DFT results

freestanding (010)-oriented monoclinic Hf₀.₅Zr₀.₅O₂ (P21/c) thin film with a thickness of 6 cation layers, Hf and Zr on alternating planes, each surface covered with 4 H₂O per 27 Å² cell; r2SCAN+rVV10 (remark: not checked against measurements); E − E_ref (ref.: bulk monoclinic P21/c with isolated H₂O at 0 K) -298.8 meV per cation
a free-standing (001) film of 8 cation layers cut from tetragonal (P42/nmc) ZrO2, indexed on a 3.6 × 3.6 × 5.2 Å cell, with 2 H2O taken up on each face per 26 Å² cell; one-shot HSE06 on r2SCAN+rVV10 orbitals and geometries (remark: not checked against measurements; it may have no barrier to the lower form; only metastable); E − E_ref (ref.: bulk monoclinic P21/c with isolated H₂O at 0 K) 154.3 meV per cation
a free-standing (-101) film of 8 cation layers cut from monoclinic (P21/c) HfO2, with 2 H2O taken up on each face per 35 Å² cell; r2SCAN+rVV10 (remark: not checked against measurements); E − E_ref (ref.: bulk monoclinic P21/c with isolated H₂O at 0 K) 65.3 meV per cation